Calculated properties

CoNi2Zn (Fm-3m, no. 225)
functional: r2SCAN
atomic volume: 11 Å³ per atom

AgGeSb2 (R-3m)
functional: r²SCAN+rVV10
atomic volume: 26 Å³ per atom

Ca2I3Sn (P-3m1, no. 164)
functional: r²SCAN+rVV10
atomic volume: 38 Å³ per atom

O14Sb3Y5 (P1, no. 1), treated as non-magnetic
functional: r2SCAN
atomic volume: 14 Å³ per atom

Co9Tc2W (P-3m1, no. 164), treated as non-magnetic
functional: r2SCAN
atomic volume: 11 Å³ per atom

AlMn2Rh2 (I4/mmm, no. 139)
functional: r2SCAN
atomic volume: 14 Å³ per atom

CoCuIn2Se5 (P1, no. 1)
functional: r²SCAN+rVV10
atomic volume: 24 Å³ per atom

Ag2HgSnTe4 (I-42m, no. 121)
functional: r²SCAN+rVV10
atomic volume: 33 Å³ per atom

InS4Ta (P2_1, no. 4)
functional: r²SCAN+rVV10
atomic volume: 23 Å³ per atom

AsCuFeO5 (Pnma, no. 62)
functional: r2SCAN
atomic volume: 12 Å³ per atom

Cu5NbO4 (P-1)
functional: r2SCAN
atomic volume: 13 Å³ per atom

B3Ta4 (Cm, no. 8)
functional: r2SCAN
atomic volume: 12 Å³ per atom